crystal  case  functional  remark  result
clean TiN(100) surface  reaction [CHO2]* + Mo(CO)6 → [CHO2]Mo(CO)5* + CO at a full inhibitor layer of HCOOH (bound by HCOOH → CHO2* + ½ H2; 5.6 per nm²), surface cell area 1.78 nm², p = 10 Pa  transition-state theory on rev-vdW-DF2//r2SCAN+rVV10  not checked against measurements; from a constrained structure, not a true saddle; its electronic state is in doubt; with estimated vibrations  Arrhenius activation energy of the reaction from the adsorbed state at 250 °C 1.81 eV; log10 of the first-order rate constant for reaction of the adsorbed species, in s⁻¹, at 250 °C -6.9
Cu$_2$O(100) with 5.6 bridging OH per 100 Å² (model for the native oxide on copper)  reaction O-H* + HfCl4 → O-HfCl3* + HCl at a full inhibitor layer of 3-hexyne (bound by hexyne + H* → C6H11*; 2.8 per nm²), 1.43 nm² supercell  r2SCAN+rVV10  not checked against measurements; a higher saddle may lie on the way; an unconfirmed saddle  ΔE‡ relative to the separated reactants -0.66 eV; activation energy from the adsorbed state 0.84 eV; TS energy on the inhibited surface relative to that on the uninhibited surface, each at its best site 0.26 eV
a-SiO$_2$ with an OH site density of 4.1 sites/nm²  TiBr4 adsorbed on a full inhibitor layer of (dimethylamino)trimethylsilane (bound by SiMe3(NMe2) + H* → SiC3H9* + C2H7N; 2.8 per nm²), less one molecule per cell,, 1.45 nm² supercell  rev-vdW-DF2//r2SCAN+rVV10  not checked against measurements; one patch of a glass that a learned potential made; the slab has a lower form  molecular E$_{ads}$, negative for exothermic adsorption -0.44 eV
O-Mo(NtBu)2(NMe2)* on amorphous HfO$_2$ (6.7 OH nm⁻²) formed from (tBuN)2(NMe2)2Mo and O-H* by HNMe2 elimination  H2 adsorbed, 2.39 nm² supercell  r2SCAN+rVV10  one patch of a glass that a learned potential made; the reference surface relaxed to a lower form  nearest-neighbour distance from the molecule's H to surface O 2.57 angstrom; net Bader charge of the adsorbed molecule -0.01 e
amorphous MoO$_3$ with an OH density of 4.1 nm⁻², as a model of native Mo oxide  Mo(C6H6)2 adsorbed, 1.46 nm² supercell  r2SCAN+rVV10  one patch of a glass that a learned potential made  shift in the slab cell's dipole moment caused by adsorption (positive end towards vacuum counted as positive) 1.68 e Å; zero-point vibrational energy correction to E$_{ads}$ 0.14 eV; adsorption entropy ΔS$_{ads}$ at 250 °C and 1 bar, harmonic approximation -184 J/(mol K)
native cobalt oxide, modelled as wurtzite CoO(0001) with 5.7 bridging OH/nm²  reaction Mo(PhEt)2 → Mo(PhEt)* + PhEt (Mo(PhEt)2 = bis(ethylbenzene)molybdenum), surface cell area 1.40 nm², p = 10 Pa  transition-state theory on HSE06-D3(BJ)//r2SCAN+rVV10  r2SCAN+rVV10 missed its lab check on sticking probabilities; a lower path may exist  log10 of the site-normalized net reaction rate in s⁻¹ at 150 °C, with competing channels neglected -3.3; log10 of the site-normalized net reaction rate in s⁻¹ at 250 °C, with competing channels neglected -2.9; log10 of the site-normalized net reaction rate in s⁻¹ at 350 °C, with competing channels neglected -2.6; log10 of the site-normalized net reaction rate in s⁻¹ at 450 °C, with competing channels neglected -2.4
W (110), bare  reaction HfCl4 → HfCl3* + Cl* at a full inhibitor layer of CF3C2H4SH (bound by CF3C2H4SH → C3H4SF3* + ½ H2; 6.1 per nm²), surface cell area 1.48 nm², p = 10 Pa  transition-state theory on optB88-vdW//r2SCAN+rVV10  not checked against measurements; a higher saddle may lie on the way; a product has no bond to the surface, and might desorb; an inhibitor lifts off the surface, over an unknown barrier; from a constrained structure, not a true saddle; includes a rearrangement of the surface; the inhibitors move aside, over an unknown barrier; the top may be a constrained point on the way into the layer; with estimated vibrations  log10 of the site-normalized net reaction rate in s⁻¹ at 150 °C, with competing channels neglected -34.9; log10 of the site-normalized net reaction rate in s⁻¹ at 250 °C, with competing channels neglected -28.5; log10 of the site-normalized net reaction rate in s⁻¹ at 350 °C, with competing channels neglected -24.1
silicon (100)-(2×1) surface in which every dimer carries one OH group and one hydrogen atom (OH always on the same side of the row)  reaction Si-H* + RuCp2 → Si-Ru(C5H5)* + CpH (with further changes of bonds; RuCp2 = bis(cyclopentadienyl)ruthenium), surface cell area 1.18 nm², p = 10 Pa  transition-state theory on HSE06-D3(BJ)//r2SCAN+rVV10  r2SCAN+rVV10 missed its lab check on sticking probabilities  log10 of the first-order rate constant for reaction of the adsorbed species, in s⁻¹, at 250 °C -10.1